Computed values

magnesia, O-site vacancy adjacent to N on the O site, charge +1, atom: Mg with 4 O at 1.98 to 2.13 Å and 1 N at 2.03 Å, 2.0 Å from the defect by r²SCAN → Mg Bader charge q (ground state) 1.63 e, change in Mg Bader charge relative to the perfect crystal -0.04 e